Computed values

| crystal | system | method | optimised power factor S²σ for hole doping (directional mean, model calibrated on full matrix elements) [μW/(cm K²)] |
|---|---|---|---|
| thortveitite-type Sc2Si2O7 | carriers: holes | a model fitted to full electron-phonon transport (PBEsol, on bands fitted to HSE06's) | 3.3 |